HSE06 predicts that Zr4AuGaN2 [P-6m2] (remark: doubtful: it includes the strain energy of another functional's geometry) has a ΔHf of -1.2 eV/atom. PBEsol predicts that a neutral P interstitial in MoP [P63/mmc] (under +1% of biaxial strain in the (0001) plane, 36-atom cell) has a density of states N(E) averaged over approximately EF ± 0.4 eV of 0.406 states/eV per atom. PBEsol gives CCo4Fe2Ge2(101) [I4/mmm] (12.4 Å thick film) (remark: doubtful) a WF of 5.0 eV. HSE06 predicts that Al3GaN2P2(11-20) [P3m1] (3.5 Å thick film) has an ionisation energy of 6.4 eV. HSE06 predicts that Cu6Pt [R-3m] has a density of states N(E) averaged over approximately EF ± 0.4 eV of 0.230 states/eV per atom. PBEsol gives neutral antisite Zr on the Ru sublattice (site 1 of 3) in GaRu5Zr4 [P4/mmm] (40 atoms per supercell) a density of states N(E) averaged over approximately EF ± 0.4 eV of 0.484 states/eV per atom. HSE12s predicts that Ir2SbSnSr(100) [P4/nmm] (8.8 Å thick film) (remark: doubtful: it includes the strain energy of another functional's geometry) has a specific surface energy of 1.0 J/m². PBEsol gives a substitutional P impurity at the S site (next to 4 Cd) in Cd3Hg2S6Zn [P3m1] (1 out of 18) (remark: doubtful) a net μ_spin per cell of 0.325 μ_B and a maximum atom-resolved spin moment of 0.076 μ_B. LDA predicts that SeTi3 [Cmcm] (remark: doubtful: it includes the strain energy of another functional's geometry) has a ΔHf of -0.7 eV/atom. HSE06 predicts that a substitutional Zr impurity at the Nb site (8-fold site) in InNb3Ru4 [R-3m] (1 out of 12) has an energy of substitution of -1.2 eV. HISS predicts that a substitutional P impurity at the Se site (site 1 of 3) in CdHg3Se4 [Pmn21] (1 out of 16) (remark: doubtful) has a net μ_spin per cell of 1 μ_B. HISS gives a (100)-oriented film of Sn2YZn (t ≈ 9 Å, outermost Sn atoms replaced with Si) a density of states N(E) averaged over approximately EF ± 0.2 eV of 0.308 states/eV per atom. MACE-MPA-0 (machine-learned potential) predicts that a substitutional W impurity at the Mo site (next to 2 Mo and 6 Ta) in Mo2Ta [P-3m1] (1 out of 24) has an energy of substitution of 0.1 eV. LDA predicts that a substitutional Fe impurity at the Cu site in wurtzite-stannite CdCu2S4Si (1 out of 8) (remark: doubtful: it includes the strain energy of another functional's geometry) has an energy of substitution of 1.4 eV. PET-OMat-S (machine-learned potential) predicts that a neutral Ir monovacancy (site 3 of 3) in B4Ca2Ir5 [Fmmm] (supercell size: 44 atoms, reference: pure elements) has a defect formation energy of 3.0 eV. SevenNet-l3i5 (machine-learned potential) predicts that HfO8TaTiZr [P2] has a polycrystalline shear wave velocity of 2.474 km/s and a Debye temperature ΘD from the average sound velocity of 348.0 K.